Simulation summary

Q: What does HSE06 ΔSCF on r2SCAN+rVV10 geometries give for an N atom (bonded to 2 C and Zr; one of 2 alike) of intact adsorbed Zr(NMe2)4 on fluorinated monoclinic HfO$_{2}$($\bar{1}$11) surface (18.3 F/nm²) (adsorbate coverage of 0.76 per nm²) (remark: not checked against measurements; the surface is metastable, as it has a lower form; a bond of the surface opens)?
A: The core-level N 1s binding-energy shift (relative to N bonded to 2 C and Zr in gaseous Zr(NMe2)4) is 1.61 eV.

Q: What does HSE06 ΔSCF on r2SCAN geometries give for an O atom (neighbours Zn at 1.99 Å (which has 4 O), Zn at 2.02 Å (5 O), In at 2.09 Å (5 O), In at 2.11 Å (6 O); 2.61 Å from the defect) at an O vacancy holding one H (charge +1; as H on metal; the missing O was bonded to 1 In and 2 Ga; nearest metals Ga at 1.6 Å, Ga at 2.8 Å, In at 2.8 Å, In at 2.9 Å and Zn at 3.2 Å) in a-InGaZnO (In:Ga:Zn = 1:2:1) (remark: not checked against measurements; a learned potential made the glass; without the cell's charged background, about 0.2 eV higher per unit of positive charge)?
A: The core-level O 1s binding-energy shift (relative to its element's mean in the defect-free film) is -0.40 eV.

Task: estimate the HSE06 on r2SCAN geometries result for an O atom (bonded to 1 In and 3 Ga; to 3 Ga without the defect; 2.42 Å from the defect) at an O vacancy holding one H (charge +1; as H on metal; the missing O was bonded to 1 In and 2 Ga; nearest metals Ga at 1.8 Å, Ga at 1.9 Å, In at 2.1 Å, Ga at 3.0 Å and Ga at 3.3 Å) in amorphous In-Ga-O with In:Ga = 1:2 (remark: such values missed their lab check; a learned potential made the glass).
Answer: quadrupole coupling C_Q of ¹⁷O 3.56 MHz

Q: What does DFT-HSE06 give for a complex of a substitutional Ge impurity at the Si site and a substitutional Ga impurity at the Si site (GeSi–GaSi) in alpha-quartz SiO$_{2}$ [P3$_{2}$21] (charge 0, spin 1/2, about C1 symmetry, nucleus: O with 1 Ge at 1.81 Å and 1 Ga at 2.01 Å, with the most spin) (remark: HSE06, which gave the structure, may spread the hole too far)?
A: The isotropic ¹⁷O hyperfine coupling a is -48.0 MHz, the axial ¹⁷O hyperfine coupling b (A∥ = a + 2b) is -132 MHz, the quadrupole coupling eQVzz/h of ¹⁷O is -13.5 MHz, the field-gradient asymmetry η is 0.73, the net spin on the atom (in its Voronoi cell) is 0.896 electrons and the net s spin on the atom (in its PAW sphere) is 0.013 electrons.

Task: estimate the r2SCAN ΔSCF result for a metal with a share of the trapped electrons at an O vacancy holding one H (charge -1; with two electrons trapped on metals) in a-InGaZnO (In:Ga:Zn = 1:4:1) (remark: not checked against measurements; a learned potential made the glass; some sites may ionize in a larger cell; some sites include a lasting rearrangement of the glass; most sites are probably less stable than at charge +1).
Answer: scatter (1σ) of the core-level Ga 2p binding-energy shift (over 31 sites where that is Ga) 0.28 eV, scatter (1σ) of the core-level In 3d binding-energy shift (over 11 sites where that is In) 0.40 eV and scatter (1σ) of the core-level Zn 2p binding-energy shift (over 4 sites where that is Zn) 0.37 eV

Task: estimate the DFT-HSE06 result for a near-interface carbon interstitial in SiO$_{2}$/4H-SiC(11$\bar{2}$0) (amorphous SiO$_{2}$ side of interface 1, depth 4.7 Å, bound to 2 O and 1 Si in the +2 charge state, 1 O and 2 Si in the -2 state) (remark: one site in one model; includes a wider rearrangement of the stack; not converged with the cell's size; its depth differs with its charge; this method missed its lab check).
Answer: transition level above valence band of 4H-SiC (0/-1) 2.59 eV and transition level below conduction band of 4H-SiC (0/-1) 0.55 eV

Task: estimate the RPBE//rev-vdW-DF2 result for the splitting of surface-bound SiCl$_{4}$ into adsorbed SiCl$_{3}$ and one chlorine adatom on the silicon-terminated (10$\bar{1}$2) face of NbSi$_{2}$ precovered with 6.5 bromine atoms per square nanometer (supercell area of 1.53 nm²) (remark: the surface itself rearranges; the layer rearranges into a higher form than its reference, and a lower one may exist; DFT didn't follow the whole path).
Answer: energy of the transition state relative to the gas-phase reactant 3.97 eV and energy of the transition state less that on the clean surface, both relative to the gas 2.99 eV

Q: What does optB86b-vdW on r2SCAN geometries give for Si diffusion by exchange with a vacancy in zirconium carbide (ZrC) [Fm$\bar{3}$m] (substituting for Zr, as a complex with a vacant Zr site) (remark: not checked against measurements; a lower path may be missing; activation energies built on it missed their lab check)?
A: The migration barrier (in all three dimensions) is 4.47 eV and the top of the highest hop in which the guest moves (above the lowest guest-vacancy pair) is 2.60 eV.

Q: What does LDA on r2SCAN+rVV10 geometries give for an orthorhombic (Pca2_1) Hf$_{0.5}$Zr$_{0.5}$O$_{2}$(001) ferroelectric capacitor with Mo(110) electrodes at zero bias (8 cation planes thick, ordered alloy, bcc Mo strained to fit the film, abrupt single-domain model, polarization counted from cubic fluorite, with 1/2 O added and 1/2 H added for each outermost cation at its top interface, polarized toward the top interface) (remark: not checked against measurements)?
A: The out-of-plane electric field in the film (negative if it opposes the polarization) is -0.2 MV/cm.

Q: What does r2SCAN+rVV10//rev-vdW-DF2 give for AlH3(N(CH3)3) adsorbed on Rh(111) precovered with 1.9 acac per nm² (1.57 nm² cell, acac: acetylacetonate) (remark: the same calculation in rev-vdW-DF2 missed its lab check on clean surfaces; it may split as it lands; the slab's lower magnetic state isn't used; the clean surface's cell may differ in width)?
A: The change in adsorption energy from the clean surface (positive if weaker) is 0.41 eV.

Q: What does LAK on r2SCAN geometries give for an O atom (bonded to 3 Ga; 3.64 Å from the defect) at an O vacancy with one H 4.1 Å away (charge +1; as H on metal; the missing O was bonded to 3 Ga; the metals nearest to the vacant site are Ga at 2.2 Å, Ga at 2.6 Å, Ga at 2.9 Å, Ga at 3.1 Å and Ga at 3.1 Å) in amorphous In-Ga-O with In:Ga = 1:5 (remark: such values missed their lab check; a learned potential made the glass)?
A: The quadrupole coupling C_Q of ¹⁷O is 5.42 MHz.

Q: What does r2SCAN molecular dynamics give for the recoil ejection of F from the surface of (100) surface of TiN, initially bare, where 1.4 N per nm² are each replaced by 3 F (9.946 eV primary knock-on atom F, 2.01 Å deeper than the outermost atom, 5 F–Ti bonds to the slab, directed along the normal toward vacuum, 0.71 nm² cell, 0 K, one simulation)?
A: The magnetic moment within the F's atomic spheres (at 5.41 fs) is 0.00 μB, the magnetic moment within the F's atomic spheres (at 11.08 fs) is 0.00 μB, the magnetic moment within the F's atomic spheres (at 16.33 fs) is 0.00 μB, the magnetic moment within the F's atomic spheres (at 23.67 fs) is 0.00 μB, the magnetic moment within the F's atomic spheres (at 32.08 fs) is 0.00 μB and the magnetic moment within the F's atomic spheres (at 39.88 fs) is 0.00 μB.